AlN:Zn,Hf (8.33 and 8.33 cat%, respectively), layered hexagonal structure with the layers fixed flat, stress-free, Al40Zn4Hf4N48 SQS supercell, one configuration | LDA (remark: not checked against measurements) | lattice constant a: 3.319 Å | lattice constant c: 4.214 Å